Calculated properties

BaTiO$_3$ in the perovskite structure with 2 Na and 2 Nb substituting for Ba and Ti, respectively, per 8 f.u. (one quasi-random cell, stress-free, space group Cm) was studied in r²SCAN+rVV10 (remark: not checked against measurements), where its average distance from Na to its bonded neighbors equals 2.746 Å, its min. Na bond length equals 2.574 Å, its effective number of neighbours coordinating sodium equals 10.2, its largest deviation of Na from its ideal lattice site equals 0.32 Å, its average distance from Ba to its bonded neighbors equals 2.822 Å and its min. Ba bond length equals 2.731 Å.